orthorhombic B2CaNi2 (Fddd, orthorhombic) | DFT (PBE) | enthalpy of formation -0.27 eV atom⁻¹
SrAgSeBr (P4/nmm) | DFT (PBE) | enthalpy of formation -1.24 eV atom⁻¹
Rb5Hg3 (P3m1) | r²SCAN+D4 (remark: doubtful: it includes the strain energy of another functional's geometry) | enthalpy of formation -0.07 eV atom⁻¹
zinc blende boron monoarsenide | PET-OMAD-S (machine-learned potential) | enthalpy of formation -0.02 eV atom⁻¹
trigonal LiGaS2 (lithium gallium disulfide) (P3m1, trigonal) | SevenNet-l3i5 (machine-learned potential) | enthalpy of formation -0.72 eV atom⁻¹
rhombohedral O3ScY (R3c, rhombohedral) | DFT (PBEsol) | enthalpy of formation -3.65 eV atom⁻¹
trigonal CGe11 (P3m1, trigonal) | DFT-LDA | enthalpy of formation 0.24 eV atom⁻¹
tetragonal HfO6Pb2Ti (P4/mmm, tetragonal) | DFT (r2SCAN) | enthalpy of formation -2.68 eV atom⁻¹